Simulation summary

- I4/mcm Fe2B(001) on F-43m BeSe(100): r²SCAN+rVV10 shortest distance across 2.05 Å, interface dipole -1.09 eV
- cubic Fe3Si(111)/hexagonal CdS(10-10) junction: r²SCAN+rVV10 (remark: this method failed a lab check: work of separation) work of separation 1.94 J/m²